amorphous SiO2 surface bearing 4.1 OH groups per nm², reaction O-H* + HfCp(NMe2)3 → O-Hf(C5H5)(NMe2)2* + HNMe2 (HfCp(NMe2)3 = (cyclopentadienyl)tris(dimethylamido)hafnium) at a full inhibitor layer of methanesulfonic acid (bound by MeSO3H + OH* → CH3SO3* + H2O; 3.4 per nm²), in-plane cell area 1.45 nm² | optB88-vdW//r2SCAN+rVV10 (remark: not checked against measurements; from a constrained structure, not a true saddle; one patch of a glass that a learned potential made; the slab has a lower form) | ΔE_TS (vs. separated reactants) 1.17 eV | ΔE‡ (from the adsorbed state) 2.16 eV | transition-state destabilization by the inhibitor (positive if raised), inhibited minus uninhibited surface at their respective best sites 3.07 eV
bare Mo(110), reaction Ru(EtCp)2 → Ru(EtCp)* + EtCp* (Ru(EtCp)2 = bis(ethylcyclopentadienyl)ruthenium) at a full inhibitor layer of 3-hexyne (bound by hexyne → C6H9* + ½ H2; 3.3 per nm²), 1.54 nm² cell, gas at 10 Pa | transition-state theory on optB88-vdW//r2SCAN+rVV10 (remark: not checked against measurements; from a constrained structure, not a true saddle; the final products' energy is unknown; the inhibitors move aside, over an unknown barrier; with estimated vibrations) | log10 of the net rate per site in s⁻¹ at 150 °C, for this reaction in the absence of competing ones -64.4 | log10 of the net rate per site in s⁻¹ at 250 °C, for this reaction in the absence of competing ones -52.4 | log10 of the net rate per site in s⁻¹ at 350 °C, for this reaction in the absence of competing ones -44.2
Al + Al system (two neutral atoms in free space), for the lowest-energy unrestricted determinant found | scalar-relativistic r2SCAN | difference between the numbers of majority- and minority-spin electrons at 0.1 Å 2 | difference between the numbers of majority- and minority-spin electrons at 0.125 Å 2 | difference between the numbers of majority- and minority-spin electrons at 0.15 Å 2 | difference between the numbers of majority- and minority-spin electrons at 0.2 Å 0.00 | difference between the numbers of majority- and minority-spin electrons at 0.25 Å 0.00 | difference between the numbers of majority- and minority-spin electrons at 0.3 Å 0.00
gas-phase dissociative ionization e⁻ + InCl2(NHtBu) → InCl2 + NHtBu⁺ (rearranged) + 2 e⁻ | r2SCAN-D4//ωB97X-D3(BJ) (remark: not checked against measurements) | reaction threshold energy from thermochemistry at 0 K 7.51 eV
isolated system of one neutral chromium atom and one neutral gold atom, lowest electronic state found, head-on collision, vs. center-of-mass energy | scalar-relativistic ωB97M-V (remark: not checked against measurements) | closest-approach distance at 1000 eV 0.647 Å | closest-approach distance at 3000 eV 0.4657 Å
Pbcn-phase HfO2 supercell with 12.5 Al and 6.25 Ti substituents per 100 cation sites and 3.12 charge-compensating vacancies per 100 O sites, no applied stress, one SQS realization with cell contents Hf26Al4Ti2O62 | HSE06 on r2SCAN+rVV10 geometries (remark: not checked against measurements; the polar phase is strongly distorted) | highest occupied state relative to that of the ferroelectric Pca2_1 phase (anion alignment) -0.28 eV | conduction band minimum relative to that of the polar Pca21 phase (aligned at the anions) 0.07 eV
GaMe3 adsorbed on fluorinated monoclinic HfO2(-111), with 18.3 F per nm², coverage 0.76 per nm², intact | r2SCAN+rVV10 (remark: the surface is metastable, as it has a lower form) | q_ads (Bader, net) 0.03 e | vacuum level shift ΔE_vac due to adsorption 0.06 eV
cubic Rh (space group No. 225), random substitution of rhodium by silicon, concentration of 5.8 per 100 host sites | DFT (PBEsol) | typical Si–Si nearest-neighbor distance 3.49 Å | typical separation of Si from its nearest Rh neighbour 2.58 Å | typical Rh–Rh nearest-neighbor distance 2.64 Å
Cl on the Al sublattice at the Σ3 (112)[1-10] symmetric tilt GB of Cu3Au-structured Al3Sc, one segregated atom for every 1.64 nm² of boundary | DFT (PBEsol) (remark: not checked against measurements; the cut leaves faces that lie above the crystal's plain ones) | ΔW_sep per solute atom (Rice-Wang), as-cleaved solute site, negative for embrittlement -2.03 eV
amorphous Al2O3 surface bearing 7.2 OH groups per nm², reaction [CH3O3S]* + MoCl5 → Cl* + [CH3O3S]MoCl4 at a full inhibitor layer of methanesulfonic acid (bound by MeSO3H + OH* → CH3SO3* + H2O; 3.6 per nm²), less one molecule per cell,, in-plane cell area 1.11 nm² | rev-vdW-DF2//r2SCAN+rVV10 (remark: not checked against measurements; in the adsorbed product the ligand only bridges to the surface; one patch of a glass that a learned potential made; the slab has a lower form) | energy of the adsorbed products relative to the separated reactants -0.33 eV
N replacing one S atom in an isolated Janus WSSe monolayer of 2H type | rev-vdW-DF2 (remark: such values missed their lab check) | ε(+/0) − E_v -0.14 eV | E_c − ε(+/0) 1.88 eV | position of the +1/0 defect transition level relative to E_vac -5.78 eV | ε(0/-) − E_v 0.80 eV | E_c − ε(0/-) 0.94 eV | position of the 0/-1 defect transition level relative to E_vac -4.84 eV
AlN(10-10) with NH2 and H coadsorbed one per site on all first-layer Al and N atoms respectively, band of the twist of CH2 bonded to C and N (3 modes per cell) at the reacting site after the step N-H* + Hf(NEtMe)4 → N-Hf(NEtMe)3* + HNEtMe, 0.9 nm² per periodic cell | DFT (PBEsol) (remark: not checked against measurements; the product may have lower forms) | surface-normal component of the infrared intensity per cell 3.9 km/mol